First-principles data

[r2SCAN on HSE06 geometries] bixbyite indium oxide in Ia3̄, complex formed by molybdenum replacing indium and interstitial oxygen, charge 0, spin 1/2, on the In site with 6 O at a mean 2.19 Å, about C1 symmetry, nucleus: In with 6 O at 2.13 to 2.24 Å, 3.42 Å from the atom with the most spin: C_Q(¹¹⁵In) = 123 MHz, Voronoi spin population of the atom = 0.009 electrons
[optB88-vdW on rev-vdW-DF2 geometries] bare (110)-oriented RuAl surface, ordered monolayer of the carboxylic acid C13H10O2 (R-COOH → RCOO* + ½ H2, R = biphenyl-4-yl) (remark: this kind of calculation missed its lab check; r2SCAN+rVV10's magnetism here may be an artefact): molecular surface concentration (3.19 or 3.99, whichever has the lower energy per molecule) = 3.99 molecules/nm²